Simulation summary

- monoclinic In2GaAl3Sb6 (Pm, monoclinic), germanium dopant on an antimony site (site 4 of 6), 1 in every 24 substituted: PBEsol (remark: doubtful) ΔE_sub 0.6 eV